Simulation summary

Crystal	Case	Theory	Remark	Result
gas-phase ligand-exchange reaction CuI + SiH(CH3)3 → CuH + SiI(CH3)3	-	r²SCAN-D4//ωB97X-D3(BJ)	not checked against measurements	ΔH of reaction at 298 K 54.2 kJ/mol
ligand swap between (COD)Ru(CH2CHCH2)2 and Si2H6 in the gas phase, forming (COD)RuH(CH2CHCH2) + CH2CHCH2SiH2SiH3	cod: 1,5-cyclooctadiene	r²SCAN-D4//ωB97X-D3(BJ)	not checked against measurements	ΔH of reaction at 298 K 66.6 kJ/mol
the gas-phase ligand exchange TiF4 + SiCl(CH3)3 → TiClF3 + SiF(CH3)3	-	PW6B95-D3(BJ)//ωB97X-D3(BJ)	not checked against measurements	ΔH of reaction at 298 K -14.3 kJ/mol
the gas-phase protolysis Rh(EtCp)(chd) + HCl → Rh(chd)Cl + EtCpH	EtCpH: 1-ethylcyclopentadiene, chd: 1,3-cyclohexadiene	ωB97M-V//ωB97X-D3(BJ)	this method missed its lab check on transition metals' reaction enthalpies	ΔH of reaction at 298 K 92.6 kJ/mol; ΔG_r at 1 bar and 100 °C 72.0 kJ/mol; ΔG_r at 1 bar and 200 °C 66.7 kJ/mol; ΔG_r at 1 bar and 300 °C 61.7 kJ/mol; ΔG_r at 1 bar and 400 °C 56.8 kJ/mol
reaction of Si(CH3)3(OCH3) with CH3OH to form Si(CH3)2(OCH3)2 and CH4 in the gas phase	-	r²SCAN-D4//ωB97X-D3(BJ)	-	ΔH of reaction at 298 K -122.5 kJ/mol
ligand exchange Ir(hfac)(CO)2 + AlCl3 → IrCl(CO)2 + Al(hfac)Cl2 in the gas phase	hfac: hexafluoroacetylacetonate	r²SCAN-D4//ωB97X-D3(BJ)	not checked against measurements	ΔH of reaction at 298 K -26.5 kJ/mol
reaction of SiBr4 with H2O2 to form SiBr3OOH and HBr in the gas phase	-	PBE0-D3(BJ)//ωB97X-D3(BJ)	-	ΔH of reaction at 298 K -2.6 kJ/mol
reaction of BCl(OCH3)2 with CH3OH to form B(OCH3)3 and HCl in the gas phase	-	r²SCAN-D4//ωB97X-D3(BJ)	-	ΔH of reaction at 298 K -42.9 kJ/mol